DFT results

According to HSE, S on C's site in 4H-SiC (P63mc) (4H polytype, charge +1, spin 1/2, on the hexagonal site of C, about Cs symmetry) has a spin population summed over all C atoms of 0.27 electrons, a spin population summed over all S atoms of 0.03 electrons and a spin population summed over all Si atoms of 0.71 electrons.